crystal, space group, case, theory, result
VGa2F4, I4/mmm, -, HSE06, magnetization M 0.3 μB per atom
Ti2Ag2InGa, P-6m2, -, PBEsol, calculated E_gap 0.0 eV
CoAl4, R-3m, -, EAM (force field), G_VRH 35.10 GPa; E_Hill 91.72 GPa; C11 152.6 GPa; C12 68.32 GPa; C13 51.88 GPa; C33 91.99 GPa
FeCo3Al2, P4/mmm, -, BLYP, calculated E_gap 0.0 eV
SnGe5N8, Pm, -, PBEsol, average ε_∞ 5.502; static refractive index n(0) averaged over directions 2.345
VW2MoSi8, Cmmm, -, PBEsol, compression modulus 217 GPa
B2 TiRu, Pm-3m, +4.5% shear strain between [001] and [110], LAK, density of states N(E) averaged over approximately E_F ± 0.2 eV 0.208 states/eV per atom; Fermi velocity averaged over the Fermi surface 7.067 10⁵ m/s; E_strain 8.803 meV/atom; stress in shear 4.197 GPa
TaZrMo2P4, Pmm2, -, mBEEF, volume per atom 15 A^3/atom